| Compound | Space group | System | Functional | Result |
|---|---|---|---|---|
| fergusonite yttrium niobate | C2/c, No. 15 | N-for-O substitution (N_{O}) (4-fold site), with 3.12% nitrogen | r2SCAN meta-GGA | lattice parameter a 7.070 Å; cell parameter along the b axis 11.01 Å; c 5.075 Å; mean nearest-neighbor distance d_NN of the dopant site 1.967 Å; volume change per atom 0.301 % |
| Au2 I2 P1 Te3 | Pm, No. 6 | Se-for-Te substitution (Se_{Te}) (site 3 of 3), doped with 16.7% selenium, biaxially strained by -1% in the ordered crystal's own (001) plane | DFT (PBE) | lattice parameter a 4.537 Å; cell parameter along the b axis 4.027 Å; c 13.12 Å; doped-site bond distance d_avg, averaged over the 3 nearest neighbours 2.593 Å; volume change per atom -1.461 % |